Calculated properties

TiTaNb2C2 (P3m1) was studied in GGA-PBEsol, where its E_form equals -0.59 eV/atom.
orthorhombic Ti3Fe6In2Ga (Immm, no. 71) was studied in PET-OMat-S (machine-learned potential), where its E_form equals -0.14 eV/atom.
Within optB88-vdW, Ir3S8 (R-3) is found to have an E_form of -0.54 eV/atom.
rhombohedral In2Ga3As4Sb (R3m, no. 160) was studied in GGA-PBEsol, where its E_form equals -0.17 eV/atom.
Within MACE-MPA-0 (machine-learned potential), tetragonal La2Co2SnSi (P4mm, no. 99) is found to have an E_form of -0.53 eV/atom.
trigonal ScIn3Ga2N6 (P3m1, no. 156) was studied in HSE06, where its E_form equals -0.38 eV/atom.
hexagonal IrRu3 (P63/mmc, no. 194) was studied in LDA (remark: doubtful: it includes the strain energy of another functional's geometry), where its E_form equals -0.04 eV/atom.
Within r²SCAN, Y6Pt3AlGa2 (C2) is found to have an E_form of -1.00 eV/atom.
Within GGA-PBEsol, tetragonal Sc3Ni2Zn (P4/mmm, no. 123) is found to have an E_form of -0.46 eV/atom.
TlBiS2 (R3m) was studied in vdW-DF2, where its E_form equals -0.56 eV/atom.
Within MS-B86bl, In7NP6 (R3m) (remark: doubtful: it includes the strain energy of another functional's geometry) is found to have an E_form of -0.07 eV/atom.
Within r²SCAN, monoclinic Sr2AlGeP (P21/m, no. 11) is found to have an E_form of -0.89 eV/atom.
Cs2KRbCa4Sb4 (I4mm) was studied in LDA, where its E_form equals -0.87 eV/atom.
Within PET-OMAD-S (machine-learned potential), SnSi5C6 (C222) is found to have an E_form of -0.04 eV/atom.
trigonal InAl2BAs4 (P3m1, no. 156) was studied in HSE06 (remark: doubtful: it includes the strain energy of another functional's geometry), where its E_form equals -0.19 eV/atom.
Within RPA@r2SCAN, hexagonal VNbC2 (P-6m2, no. 187) is found to have an E_form of -0.32 eV/atom.
Within HSE06, tetragonal Ba2Mg2As2O (I4/mmm, no. 139) is found to have an E_form of -1.54 eV/atom.
Within r²SCAN, orthorhombic BaCdF4 (Cmcm, no. 63) is found to have an E_form of -3.26 eV/atom.
Within MACE-MPA-0 (machine-learned potential), triclinic CoHgC4N4Se3S (P1, no. 1) is found to have an E_form of 0.21 eV/atom.
Within vdW-DF2, hexagonal YRuGa (P-6m2, no. 187) is found to have an E_form of -0.49 eV/atom.
monoclinic NaTlCdS2 (C2/m, no. 12) was studied in r²SCAN, where its E_form equals -0.84 eV/atom.
orthorhombic Y3SbS2 (Immm, no. 71) was studied in MACE-MPA-0 (machine-learned potential), where its E_form equals -1.67 eV/atom.
orthorhombic Ca3Ag2Cu (Cmmm, no. 65) was studied in LAK (remark: doubtful: it includes the strain energy of another functional's geometry), where its E_form equals -0.13 eV/atom.
Within SCAN, orthorhombic Ti3Mo3Si4 (Amm2, no. 38) (remark: doubtful: it includes the strain energy of another functional's geometry) is found to have an E_form of -0.60 eV/atom.